Simulation summary

K5AgO2Se [P4/mmm] by r2SCAN+rVV10 -> valence-band hole effective mass within the ab plane 2.4 mₑ, mh* along c 11 mₑ
Hf₃MnTe₈ [R3̄m, no. 166] by r2SCAN+rVV10 -> calculated energy gap 0.0 eV
C16H10Cu3N7S3 [P1] by r2SCAN+rVV10 -> elastic stiffness C24 -6.2 GPa, elastic stiffness C25 0.2 GPa, elastic stiffness C26 -1.9 GPa, elastic stiffness C34 -5.5 GPa, elastic stiffness C35 -3.0 GPa, elastic stiffness C36 -1.7 GPa
Y₄SbS₂ [Cmcm, no. 63] by DFT (r2SCAN) -> hyperbolic bandwidth 0.00 eV, average interband dielectric loss factor ε″ over the 800–2500 nm band 31
K3LaPr2Te6 [C2/m] by r2SCAN+rVV10 -> energy separation ΔE to the next valence band 0.00 eV
Zn₃AuSr [I4mm, no. 107] by DFT (r2SCAN) -> calculated band gap with SOC 0.00 eV
GaMgSr [C2/m, no. 12] by DFT (r2SCAN) -> hyperbolic bandwidth 0.00 eV, average interband dielectric loss factor ε″ over the 800–2500 nm band 25
UPb₃Tl₂Te₆ [C2/m, no. 12] by r2SCAN+rVV10 -> E_form -0.6 eV atom⁻¹